First-principles data

the reaction Ru(cod)(CO)* → Ru(CO)* + cod* on Ru(0001) (cod: 1,5-cyclooctadiene) was studied in rev-vdW-DF2 (remark: the barrier may be too low, as DFT didn't follow the whole path; DFT didn't follow the whole path), where its Ru-C distance in the transition state (breaking bond) equals 2.93 Å, its magnitude of the transition state's imaginary frequency (rigid slab) equals 44 cm-1, its net Bader charge on the adsorbate in the transition state equals -0.52 e and its zero-point correction to the forward barrier equals -0.16 eV.